Simulation summary

formula  symmetry  system  method  DOS within ~0.4 eV of E_F [states/eV per atom]
ZrTi2Pt9  P-3m1  -  WC  0.621
monoclinic As2In7Sb5  No. 12  neutral v_In (site 1 of 4), 42-atom supercell  DFT (PBEsol)  0.472